[a collision-limit estimate on CCSD(T)//PBE0-D3(BJ)] gas-phase reaction NbO(OMe)3 → NbO(OMe)2 + OMe (remark: not checked against measurements): log10 of an upper bound on the high-pressure rate constant in s⁻¹ at 200 °C = -30.2, log10 of an upper bound on the high-pressure rate constant in s⁻¹ at 300 °C = -21.5, log10 of an upper bound on the high-pressure rate constant in s⁻¹ at 400 °C = -15.4
[HSE] O vacancy in the near-interface region of crystalline monoclinic HfO₂(001) on amorphous SiO₂, 0.2 Å into the monoclinic HfO2 from interface 1, at a site bonded to 2 Hf + 1 Si (remark: one site in one model; the defect moves or rebonds away from this site; this method missed its lab check; includes rebonding): configuration-coordinate difference ΔQ between the +2 and 0 charge states = 23.9 amu^½ Å
[ωB97M-V//r2SCAN+rVV10] clean monoclinic HfO₂(-111) substrate after AlCl₃ adsorption, molecular adsorption, coverage 0.76 nm⁻² (remark: not checked against measurements): E_ad referenced to 0.5 Al₂Cl₆ = -3.01 eV
[HSE06 (relaxed in HSE06)] H_i defect in amorphous In-Ga-Zn oxide, cation ratio In:Ga:Zn = 1:1:4, E_F at CBM, ½H₂ as reference state, 156-atom structure no. 1 (remark: a learned potential made the glass; the activation energy is too high, to judge by measurements): sum of the lowest formation energy and the long-range migration barrier, charge +1 = 0.32 eV